{"formula": "activated complex in the gas-phase addition reaction between CrO2Cl2 and H2O that gives CrO(OH)2Cl2", "case": "on the singlet surface", "xc": "ωB97X-D3(BJ)", "H···O separation in the bond undergoing cleavage [angstrom]": 1.30, "Mayer bond index of the breaking H···O bond": 0.34, "incipient Cr–O bond distance [angstrom]": 1.98, "Mayer bond order (MBO) of the Cr–O bond being formed": 0.81, "incipient H–O bond distance [angstrom]": 1.14, "Mayer bond order (MBO) of the H–O bond being formed": 0.56}
{"formula": "Ca_Al substitutional defect at the 180° DW on (10-10) in wz-AlN", "case": "zigzag inversion domain wall IDB*, defect charge -1, one defect in every 93 Å² of wall plane", "xc": "r²SCAN+rVV10", "remark": "not checked against measurements; uncorrected for its images' field, which can attract the wall", "trapping energy of the defect at the domain wall, positive if attractive [eV]": 0.136, "absolute energy difference between the two domains [eV]": 0.000}
{"formula": "quartz (SiO2)", "sg": "#154", "case": "B_i, charge +1, C1 symmetry, local vibrational mode: the 2nd highest of 3", "xc": "r2SCAN", "remark": "its lab check passed, but had no case like this; the structure may be metastable in r2SCAN", "ω_harm [cm-1]": 1333, "harmonic local-mode frequency with boron-10 substituted for the defect's boron-11 atom [cm-1]": 1350}
{"formula": "gaseous GeH2Cl2", "case": "name: dichlorogermane", "xc": "r²SCAN-D4//ωB97X-D3(BJ)", "remark": "this method's mean absolute error is over its lab check's limit", "IE_v [eV]": 10.88}
{"formula": "amorphous In-Zn-O with In:Zn = 5:1", "case": "In atom (bonded to 6 O; 3.96 Å from the defect) at an O vacancy holding one H (charge +1; as H on metal; the missing O was bonded to 4 In and 1 Zn; nearest metals Zn at 1.9 Å, In at 2.4 Å, In at 2.6 Å, In at 2.8 Å and In at 2.8 Å)", "xc": "r2SCAN", "remark": "such values missed their lab check, which had only other elements; a learned potential made the glass", "¹¹⁵In quadrupolar coupling constant C_Q [MHz]": -179, "EFG asymmetry parameter η": 0.19}
{"formula": "PtAl", "sg": "P213", "case": "free-standing 1.58 nm diameter [100] nanowire, 66 atoms per repeat, as Al33Pt33, 300 K, current along the wire", "xc": "r2SCAN", "remark": "not checked against measurements; the k-mesh may miscount a channel", "ballistic conductance Gb [G₀]": 4.91, "specific ballistic conductance Gb/A [×10¹⁵ S/m²]": 0.194, "ballistic conductance per unit area relative to bulk": 0.959, "ratio of electrical conductivity to that of the bulk for a common constant relaxation time": 0.532}
{"formula": "low-density amorphous InGaZnO4 (5.24 g/cm³)", "case": "O atom (bonded to 1 In, 1 Ga and 1 Zn; 3.74 Å from the defect) (the lower in shift of 2 such) at an O vacancy holding one H (charge +1; as H on metal; the missing O was bonded to 1 Ga and 2 Zn; nearest metals Ga at 1.9 Å, Zn at 2.1 Å, Zn at 2.2 Å, Zn at 3.0 Å and Ga at 3.0 Å)", "xc": "r2SCAN", "remark": "not checked against measurements; a learned potential made the glass; includes a lasting rearrangement of the glass; without the cell's charged background, about 0.2 eV higher per unit of positive charge; with the core hole its sign may differ", "initial-state contribution to the O 1s binding energy shift from the average over O atoms in the defect-free film [eV]": 0.18, "initial-state O 1s core-level binding energy shift relative to the same atom in the defect-free structure [eV]": 0.42}
{"formula": "substitutional S on the Ru site at the RuAl(110)/Ti(0001) coincidence interface", "case": "substituting on the most open Ru site, one solute atom per 1.26 nm², matched at 10:18 surface cells, rotated by 5.3°, Ti strained by -2.2% and -4.2%", "xc": "r2SCAN", "remark": "not checked against measurements; an idealized interface, with no sites tried inside the Ti; the solute relaxes over 1 Å off that site", "segregation energy relative to a substitutional site in bulk RuAl (negative = favorable segregation) [eV]": -1.17}